Simulation summary

When dicarbonyl(cyclopentadienyl)(ethyl)ruthenium adsorbed on a full inhibitor layer of butanethiol (bound by BuSH → C4H9S* + ½ H2; 6.1 per nm²), less one molecule per cell, on pristine Cu(111) (surface cell area 1.48 nm²) is calculated with transition-state theory on optB88-vdW//r2SCAN+rVV10 (remark: not checked against measurements; with estimated vibrations), the log10 of the rate constant of molecular desorption in s⁻¹ (150 °C) is 10.6, the log10 of the rate constant of molecular desorption in s⁻¹ (250 °C) is 12.0 and the log10 of the rate constant of molecular desorption in s⁻¹ (350 °C) is 12.9.

When bis(N,N'-diisopropylacetamidinato)cobalt adsorbed on a full inhibitor layer of (dimethylamino)trimethylsilane (bound by SiMe3(NMe2) + H* → SiC3H9* + C2H7N; 2.8 per nm²) on amorphous SiO₂ with 4.1 OH/nm² (surface cell area 1.45 nm²) is calculated with transition-state theory on ωB97M-V//r2SCAN+rVV10 (remark: not checked against measurements; one patch of a glass that a learned potential made; the slab has a lower form; with estimated vibrations), the log10 of the rate constant of molecular desorption in s⁻¹ (150 °C) is 9.9, the log10 of the rate constant of molecular desorption in s⁻¹ (250 °C) is 11.8 and the log10 of the rate constant of molecular desorption in s⁻¹ (350 °C) is 13.1.

When diethylzinc adsorbed on a full inhibitor layer of aniline (bound by aniline → C6H6N* + ½ H2; 4.5 per nm²) on bare TiN(100) (1.78 nm² cell) is calculated with transition-state theory on optB88-vdW//r2SCAN+rVV10 (remark: not checked against measurements; with estimated vibrations), the log10 of the rate constant of molecular desorption in s⁻¹ (150 °C) is 11.6 and the log10 of the rate constant of molecular desorption in s⁻¹ (250 °C) is 12.7.